| Crystal | Space group | System | Theory | Remark | Result |
|---|---|---|---|---|---|
| In-doped rutile TiO2 with 1 In replacing Ti and 1 interstitial H per 8 formula units | - | lowest arrangement found, stress-free, space group P1 | GGA-PBEsol | not checked against measurements | lowest optical phonon frequency at q = 0 (25-atom cell, no non-analytic correction) 67 cm-1; highest Γ-point optical phonon frequency (25-atom cell, without LO-TO splitting) 3252 cm-1 |
| gaseous HfCl3(dmp) | - | name: trichloro(3-dimethylaminopropyl)hafnium | PBE0-D3(BJ)//ωB97X-D3(BJ) | not checked against measurements | vertical ionisation energy (VIE) 9.05 eV; adiabatic ionization energy 7.82 eV; adiabatic electron affinity EA_ad 0.32 eV; anion vertical detachment energy 1.01 eV |
| cubic boron nitride | F-43m, #216 | defect pair of a H interstitial defect and a vacant N site (H_i–Vac_N), charge 0, atom: B with 1 H at 1.11 Å and 3 N at 1.54 Å, 1.1 Å from the defect | PBEsol ΔSCF on r2SCAN geometries | such values missed their lab check, which had only other elements | change in boron 1s binding energy from its perfect-crystal value -2.42 eV |
| H-covered Si(001)-2×1 | - | reaction BCl3(g) + H* → BCl2* + HCl(g) (exchange with a surface group; the two bonds swap partners) at a surface Ge atom next to Ge, 2.36 nm² cell | transition-state theory on ωB97M-V//r2SCAN+rVV10 | not checked against measurements | base-10 logarithm of the rate constant (s⁻¹) at 800 °C, with the adsorbed state as the initial state 4.9 |
| 12.5 cat.% Gd + 6.25 cat.% Ce co-doped tetragonal Hf0.5Zr0.5O2 (P42/nmc) with compensating O vacancies on 3.12% of O sites | - | stress-free, one quasi-random Hf13Zr13Gd4Ce2O62 cell | HSE | not checked against measurements; the tetragonal cell is distorted, and is tetragonal only on average; nearer to cubic than to tetragonal | short lattice constant of the pseudocubic cell 5.148 Å; length of the middle pseudocubic axis 5.165 Å; largest pseudocubic lattice parameter 5.165 Å |
| amorphous InGaZn4O7 capped with amorphous Al2O3 | - | O atom (bonded to 2 Al at 1.68 to 1.69 Å with an angle of 131°; 3.0 Å into the amorphous Al2O3 from the interface) in a stack | HSE | one small model of the interface | q_IAO(O) in the ground state -0.95 e |
| an isolated pair of neutral Mn and In atoms | - | lowest electronic state found, relative to the separate atoms | scalar-relativistic PBE0 | not checked against measurements | interatomic potential at 0.7 Å 595.3 eV; interatomic potential at 0.8 Å 359.6 eV; interatomic potential at 0.9 Å 230.2 eV; interatomic potential at 1 Å 151.9 eV; interatomic potential at 1.1 Å 101.0 eV; interatomic potential at 1.2 Å 68.13 eV |
| amorphous SiO2 with 4.1 OH per nm² | - | (cyclopentadienyl)tris(dimethylamido)hafnium adsorbed on a full inhibitor layer of butyltrihydroxysilane (bound by Si(nBu)(OH)3 + H* → SiC4H11O2* + H2O; 2.8 per nm²), 1.45 nm² cell | transition-state theory on ωB97M-V//r2SCAN+rVV10 | not checked against measurements; one patch of a glass that a learned potential made; the slab has a lower form; with estimated vibrations | Arrhenius Ea for molecular desorption at 250 °C 1.02 eV; log10 of the rate coefficient for molecular desorption in s⁻¹ at 150 °C 6.9; log10 of the rate coefficient for molecular desorption in s⁻¹ at 250 °C 9.3; log10 of the rate coefficient for molecular desorption in s⁻¹ at 350 °C 10.8 |